{"formula": "Li3MnV2Se6", "sg": "C2/m", "xc": "r2SCAN", "Drude plasma frequency [eV]": 1.44, "root-mean-square Fermi velocity [×10⁵ m/s]": 2.54, "electrical resistivity times electron MFP [×10⁻¹⁶ Ω m²]": 63.3, "plasma frequency along the direction where it is lowest [eV]": 1.25, "max. plasma freq. [eV]": 1.55, "resistivity × MFP along the best axis [×10⁻¹⁶ Ω m²]": 54.1}